hybrid DFT (HSE06) run on BaAg2O2 (I41/amd), interstitial O (remark: further charges may be stable) finished: (2−/0) level relative to the valence band maximum = 1.81 eV, (2−/0) level's depth below the conduction band minimum = 1.25 eV